Computed values

formula  space group  functional  result
ScPaTe4  P2/m  r2SCAN+rVV10  Sc 3d electron count per atom (filled states) 1.7; occupied Sc 3d band centre relative to the VBM -1.68 eV; Pa 6d electron count per atom (filled states) 2.9; Pa 5f electron count per atom (filled states) 1.6; occupied Pa 5f band centre relative to the VBM -0.95 eV; Te 5s electron count per atom (filled states) 1.7
orthorhombic Zr2Rh3Ga9  Cmcm  DFT-r2SCAN  Ga 4p electron count per atom (filled states) 2.1; DOS-weighted average of E − E_F over occupied Ga 4p states -4.49 eV
monoclinic TlMnNpS4  P21/m  DFT-r2SCAN  Np 5f electron count per atom (filled states) 4.0; DOS-weighted average of E − E_F over occupied Np 5f states -0.98 eV; S 3p electron count per atom (filled states) 4.5; DOS-weighted average of E − E_F over occupied S 3p states -2.87 eV
trigonal Ba3Bi2FeO9  P-3m1  r2SCAN+U  Ba 5p electron count per atom (filled states) 5.9; DOS-weighted average of E − E_F over occupied Ba 5p states -12.01 eV; Bi 6s electron count per atom (filled states) 1.2; DOS-weighted average of E − E_F over occupied Bi 6s states -9.47 eV; Bi 6p electron count per atom (filled states) 1.1; DOS-weighted average of E − E_F over occupied Bi 6p states -5.25 eV
monoclinic Zr4Ir3Pt  Pm  DFT-r2SCAN  Zr 4d electron count per atom (filled states) 3.0; DOS-weighted average of E − E_F over occupied Zr 4d states -2.84 eV; Ir 5d electron count per atom (filled states) 8.0; DOS-weighted average of E − E_F over occupied Ir 5d states -3.04 eV; Pt 5d electron count per atom (filled states) 8.9; DOS-weighted average of E − E_F over occupied Pt 5d states -4.06 eV
orthorhombic Na2HgSI2  Cmcm  r2SCAN+rVV10  Hg 5d electron count per atom (filled states) 9.9; occupied Hg 5d band centre relative to the VBM -6.03 eV; S 3p electron count per atom (filled states) 4.9; I 5p electron count per atom (filled states) 5.7; occupied I 5p band centre relative to the VBM -0.87 eV
orthorhombic Y3Ag3In8  Immm  DFT-r2SCAN  Y 4d electron count per atom (filled states) 2.1; DOS-weighted average of E − E_F over occupied Y 4d states -2.13 eV; Ag 4d electron count per atom (filled states) 9.8; DOS-weighted average of E − E_F over occupied Ag 4d states -5.31 eV; In 5s electron count per atom (filled states) 1.1; DOS-weighted average of E − E_F over occupied In 5s states -6.21 eV
monoclinic La4B4Br5  C2/m  r2SCAN+rVV10  Br 4p electron count per atom (filled states) 5.3; DOS-weighted average of E − E_F over occupied Br 4p states -5.23 eV
hexagonal Zr6CuBi2  P-62m  DFT-r2SCAN  Bi 6p electron count per atom (filled states) 3.6; DOS-weighted average of E − E_F over occupied Bi 6p states -3.46 eV
triclinic FeMo2Te4  P1  r2SCAN+rVV10  Fe 3d electron count per atom (filled states) 6.8; DOS-weighted average of E − E_F over occupied Fe 3d states -2.75 eV; Mo 4d electron count per atom (filled states) 5.3; DOS-weighted average of E − E_F over occupied Mo 4d states -2.59 eV; Te 5s electron count per atom (filled states) 1.8; DOS-weighted average of E − E_F over occupied Te 5s states -11.53 eV
MnIr3Ga2  Cmmm  DFT-r2SCAN  Mn 3d electron count per atom (filled states) 5.5; DOS-weighted average of E − E_F over occupied Mn 3d states -3.10 eV; Ir 5d electron count per atom (filled states) 8.1; DOS-weighted average of E − E_F over occupied Ir 5d states -3.40 eV; Ga 4s electron count per atom (filled states) 1.0; DOS-weighted average of E − E_F over occupied Ga 4s states -8.46 eV
orthorhombic Ba6Zn5In  Cmmm  DFT-r2SCAN  Ba 5p electron count per atom (filled states) 6.0; DOS-weighted average of E − E_F over occupied Ba 5p states -14.10 eV; Zn 3d electron count per atom (filled states) 10; DOS-weighted average of E − E_F over occupied Zn 3d states -7.23 eV; In 5s electron count per atom (filled states) 1.7; DOS-weighted average of E − E_F over occupied In 5s states -4.94 eV
monoclinic La4AsSeS2  P2/m  r2SCAN+rVV10  La 5d electron count per atom (filled states) 2.0; La 4f electron count per atom (filled states) 0.2; DOS-weighted average of E − E_F over occupied La 4f states -2.40 eV; As 4s electron count per atom (filled states) 1.4; DOS-weighted average of E − E_F over occupied As 4s states -10.62 eV; As 4p electron count per atom (filled states) 3.7
orthorhombic Pd3Cu3Zn2  Pmmm  DFT-r2SCAN  Pd 4d electron count per atom (filled states) 9.5; DOS-weighted average of E − E_F over occupied Pd 4d states -3.02 eV; Cu 3d electron count per atom (filled states) 9.8; DOS-weighted average of E − E_F over occupied Cu 3d states -2.60 eV; Zn 3d electron count per atom (filled states) 10; DOS-weighted average of E − E_F over occupied Zn 3d states -7.29 eV
Ca6Mg5Al2Si11O36  P1  DFT-r2SCAN  Al 3p electron count per atom (filled states) 0.7; occupied Al 3p band centre relative to the VBM -3.58 eV; Si 3p electron count per atom (filled states) 0.9; occupied Si 3p band centre relative to the VBM -4.40 eV; O 2p electron count per atom (filled states) 5.3; occupied O 2p band centre relative to the VBM -2.54 eV
monoclinic Cr2V4Se9  C2/c  DFT-r2SCAN  Cr 3d electron count per atom (filled states) 4.8; DOS-weighted average of E − E_F over occupied Cr 3d states -2.41 eV; V 3d electron count per atom (filled states) 3.7; DOS-weighted average of E − E_F over occupied V 3d states -1.81 eV; Se 4p electron count per atom (filled states) 4.6; DOS-weighted average of E − E_F over occupied Se 4p states -3.22 eV
C10H13Cl3N4Ni  Cc  r2SCAN+rVV10  H 1s electron count per atom (filled states) 0.6; occupied H 1s band centre relative to the VBM -6.78 eV; Cl 3p electron count per atom (filled states) 5.6; occupied Cl 3p band centre relative to the VBM -2.28 eV
orthorhombic C7H6NNaO3S2  P212121  r2SCAN+rVV10  C 2p electron count per atom (filled states) 2.8; occupied C 2p band centre relative to the VBM -5.03 eV; O 2p electron count per atom (filled states) 4.9; occupied O 2p band centre relative to the VBM -4.11 eV; N 2p electron count per atom (filled states) 3.8; occupied N 2p band centre relative to the VBM -3.57 eV
C14H18CoN12O8  P-1  r2SCAN+rVV10  N 2p electron count per atom (filled states) 3.0; occupied N 2p band centre relative to the VBM -5.32 eV; H 1s electron count per atom (filled states) 0.5; occupied H 1s band centre relative to the VBM -7.38 eV
tetragonal VWN  P4/nmm  DFT-r2SCAN  V 3d electron count per atom (filled states) 3.6; DOS-weighted average of E − E_F over occupied V 3d states -2.82 eV; W 5d electron count per atom (filled states) 4.8; DOS-weighted average of E − E_F over occupied W 5d states -2.69 eV; N 2p electron count per atom (filled states) 4.1; DOS-weighted average of E − E_F over occupied N 2p states -5.71 eV
NaTl3Tc2O8  C2/m  DFT-r2SCAN  O 2p electron count per atom (filled states) 4.8; DOS-weighted average of E − E_F over occupied O 2p states -4.83 eV
BaSrMgPd  R3m  r2SCAN+rVV10  Ba 5p electron count per atom (filled states) 6.0; DOS-weighted average of E − E_F over occupied Ba 5p states -14.49 eV; Pd 4d electron count per atom (filled states) 9.7; DOS-weighted average of E − E_F over occupied Pd 4d states -3.01 eV
tetragonal RhPtIn2  P4/mmm  DFT-r2SCAN  Pt 5d electron count per atom (filled states) 9.1; DOS-weighted average of E − E_F over occupied Pt 5d states -3.60 eV; Rh 4d electron count per atom (filled states) 8.5; DOS-weighted average of E − E_F over occupied Rh 4d states -2.45 eV; In 5s electron count per atom (filled states) 1.0; DOS-weighted average of E − E_F over occupied In 5s states -7.17 eV
orthorhombic La5Sn2P2  Cmce  r2SCAN+rVV10  La 5d electron count per atom (filled states) 2.1; La 4f electron count per atom (filled states) 0.1; DOS-weighted average of E − E_F over occupied La 4f states -1.70 eV; Sn 5s electron count per atom (filled states) 1.3; DOS-weighted average of E − E_F over occupied Sn 5s states -7.19 eV; Sn 5p electron count per atom (filled states) 2.8
CsAtO3  R3m  DFT-r2SCAN  Cs 5p electron count per atom (filled states) 6.0; occupied Cs 5p band centre relative to the VBM -6.19 eV; At 6p electron count per atom (filled states) 2.1; occupied At 6p band centre relative to the VBM -4.56 eV; O 2p electron count per atom (filled states) 5.0; occupied O 2p band centre relative to the VBM -1.78 eV
orthorhombic MoCoNi2  Cmcm  DFT-r2SCAN  Mo 4d electron count per atom (filled states) 5.4; DOS-weighted average of E − E_F over occupied Mo 4d states -3.46 eV; Co 3d electron count per atom (filled states) 7.8; DOS-weighted average of E − E_F over occupied Co 3d states -2.72 eV; Ni 3d electron count per atom (filled states) 8.8; DOS-weighted average of E − E_F over occupied Ni 3d states -2.50 eV
orthorhombic Mn2Fe3Ga3  Pmmm  DFT-r2SCAN  Mn 3d electron count per atom (filled states) 5.8; DOS-weighted average of E − E_F over occupied Mn 3d states -2.47 eV; Fe 3d electron count per atom (filled states) 6.8; DOS-weighted average of E − E_F over occupied Fe 3d states -2.62 eV; Ga 4s electron count per atom (filled states) 1.2; DOS-weighted average of E − E_F over occupied Ga 4s states -7.46 eV
orthorhombic Sc2PtSi3  Fmmm  DFT-r2SCAN  Sc 3d electron count per atom (filled states) 1.9; DOS-weighted average of E − E_F over occupied Sc 3d states -2.33 eV; Pt 5d electron count per atom (filled states) 9.0; DOS-weighted average of E − E_F over occupied Pt 5d states -4.49 eV; Si 3p electron count per atom (filled states) 3.1; DOS-weighted average of E − E_F over occupied Si 3p states -4.11 eV
SrMg3Zn  P21/m  DFT-r2SCAN  Zn 3d electron count per atom (filled states) 10; DOS-weighted average of E − E_F over occupied Zn 3d states -7.36 eV
orthorhombic Sc5Ni2Te2  Pnma  DFT-r2SCAN  Te 5p electron count per atom (filled states) 4.7; DOS-weighted average of E − E_F over occupied Te 5p states -4.24 eV
monoclinic La2UPuN6  P21/c  DFT-r2SCAN  N 2p electron count per atom (filled states) 3.7; occupied N 2p band centre relative to the VBM -2.40 eV
monoclinic NaBaP3O6N3H3  C2/m  DFT-r2SCAN  Ba 5p electron count per atom (filled states) 5.9; occupied Ba 5p band centre relative to the VBM -10.52 eV; P 3p electron count per atom (filled states) 1.2; occupied P 3p band centre relative to the VBM -5.82 eV; O 2p electron count per atom (filled states) 5.1; occupied O 2p band centre relative to the VBM -2.73 eV